Calculated properties

| Formula | Space group | Case | Theory | Remark | ⁹¹Zr anisotropic hyperfine coupling constant b (A∥ = a + 2b) [MHz] |
|---|---|---|---|---|---|
| m-zirconium oxide | - | H at an interstitial site complexed with Y replacing Zr, charge +1, spin 1/2, about C1 symmetry, nucleus: Zr with 7 O at 2.08 to 2.19 Å, 2.08 Å from the atom with the most spin | PBEsol on HSE06 geometries | a lower, rearranged state exists; the isotropic part lacks core polarization | -0.54 |
| ordered Hf₀.₅Zr₀.₅O₂ | No. 7 | F replacing O complexed with Al replacing Zr, polar orthorhombic phase, Hf and Zr in alternate (001) planes, charge -1, spin 1/2, on the O site with 1 Hf and 2 Zr at a mean 2.11 Å, about C1 symmetry, nucleus: Zr with 7 O at 2.06 to 2.29 Å, 3.49 Å from the atom with the most spin | PBEsol on HSE06 geometries | hardly checked against measurements for such a metal; the orbital term is left out, and may be large; the isotropic part lacks core polarization | -3.18 |